Calculations on TiCu2Al (P2/m) with EAM (force field) yield an arithmetic mean of the Voigt and Reuss shear moduli of 29.51 GPa, a VRH-averaged elastic modulus E of 78.94 GPa, a VRH Poisson's ratio of 0.337, a polycrystalline longitudinal elastic wave velocity vl of 4.610 km s⁻¹, an aggregate shear-wave velocity VS of 2.284 km s⁻¹ and an elastic Debye temperature θD of 310.7 K. Calculations on ScInAlN3 (P3m1) with PET-MAD-S 1.6 (machine-learned potential) yield an arithmetic mean of the Voigt and Reuss shear moduli of 134.5 GPa, a VRH-averaged elastic modulus E of 334.4 GPa, an elastic stiffness constant C11 of 418.3 GPa, an elastic stiffness constant C12 of 139.3 GPa, an elastic stiffness constant C13 of 94.99 GPa and an elastic stiffness constant C33 of 462.0 GPa. With SevenNet-0+D3(BJ) (machine-learned potential), we obtain for SrCaAl2Si2O8F2 (C2) an arithmetic mean of the Voigt and Reuss shear moduli of 58.19 GPa, a VRH-averaged elastic modulus E of 150.6 GPa, a maximum zone-centre vibrational frequency of the computational cell of 944.1 cm⁻¹, a VRH Poisson's ratio of 0.294, a polycrystalline longitudinal elastic wave velocity vl of 7.296 km s⁻¹ and an aggregate shear-wave velocity VS of 3.943 km s⁻¹. With DFT (PBEsol), we obtain for FrCsAt2 (P4/mmm) an arithmetic mean of the Voigt and Reuss shear moduli of 7.20 GPa, a VRH-averaged elastic modulus E of 17.98 GPa, an elastic stiffness constant C11 of 21.35 GPa, an elastic stiffness constant C12 of 7.52 GPa and an elastic stiffness constant C13 of 6.77 GPa. Calculations on FeCu3 (P4/mmm) with EAM (force field) (remark: doubtful) yield an arithmetic mean of the Voigt and Reuss shear moduli of 40.49 GPa, a VRH-averaged elastic modulus E of 110.0 GPa and a VRH Poisson's ratio of 0.359. With MACE-MPA-0 (machine-learned potential), we obtain for Ti4WCu3 (P4/mmm) an arithmetic mean of the Voigt and Reuss shear moduli of 45.75 GPa, a VRH-averaged elastic modulus E of 122.3 GPa, an elastic stiffness constant C11 of 168.1 GPa, an elastic stiffness constant C12 of 119.2 GPa, an elastic stiffness constant C13 of 103.8 GPa and an elastic stiffness constant C33 of 141.6 GPa. Calculations on Zn3Al3Sb2AsSe3 (Cm) with PET-MAD-S 1.6 (machine-learned potential) yield an arithmetic mean of the Voigt and Reuss shear moduli of 30.00 GPa, a VRH-averaged elastic modulus E of 75.95 GPa, a maximum zone-centre vibrational frequency of the computational cell of 356.2 cm⁻¹, an energy of mixing ΔE_mix (reference states: ZnAlAsSe and ZnAlSbSe, both in space group R3m) of 3.512 meV per atom, a VRH Poisson's ratio of 0.266 and a polycrystalline longitudinal elastic wave velocity vl of 4.526 km s⁻¹. Calculations on AgZnVS3O (P1) with DFT (PBEsol) yield an arithmetic mean of the Voigt and Reuss shear moduli of 11.42 GPa, a VRH-averaged elastic modulus E of 28.99 GPa, a maximum zone-centre vibrational frequency of the computational cell of 862.5 cm⁻¹, an energy of mixing ΔE_mix (reference states: AgZnVO4 and AgZnVS4, both in space group I-4) of -3.771 meV per atom, a VRH Poisson's ratio of 0.269 and a polycrystalline longitudinal elastic wave velocity vl of 3.073 km s⁻¹. Calculations on Ir3PtAl4 (P4/mmm) with PET-OMAD-S (machine-learned potential) yield an arithmetic mean of the Voigt and Reuss shear moduli of 79.93 GPa, a VRH-averaged elastic modulus E of 212.9 GPa, an elastic stiffness constant C11 of 346.4 GPa, an elastic stiffness constant C12 of 132.5 GPa, an elastic stiffness constant C13 of 188.3 GPa and an elastic stiffness constant C33 of 220.5 GPa. Calculations on Sc2InN3 (P2/m) with DFT (PBEsol) yield an arithmetic mean of the Voigt and Reuss shear moduli of 130.9 GPa, a VRH-averaged elastic modulus E of 322.6 GPa, a VRH Poisson's ratio of 0.232, a polycrystalline longitudinal elastic wave velocity vl of 8.012 km s⁻¹ and an aggregate shear-wave velocity VS of 4.731 km s⁻¹. With PET-OMAD-S (machine-learned potential), we obtain for half-Heusler LiCdP (F-43m) an arithmetic mean of the Voigt and Reuss shear moduli of 36.43 GPa, a VRH-averaged elastic modulus E of 90.67 GPa, an elastic stiffness constant C11 of 101.8 GPa, an elastic stiffness constant C12 of 37.77 GPa, an elastic stiffness constant C44 of 39.70 GPa and a VRH Poisson's ratio of 0.244. Calculations on PdAu7 (Fm-3m) with MACE-MPA-0 (machine-learned potential) yield an arithmetic mean of the Voigt and Reuss shear moduli of 26.19 GPa, a VRH-averaged elastic modulus E of 73.95 GPa, an elastic stiffness constant C11 of 161.3 GPa, an elastic stiffness constant C12 of 129.2 GPa, an elastic stiffness constant C44 of 36.35 GPa and a VRH Poisson's ratio of 0.412.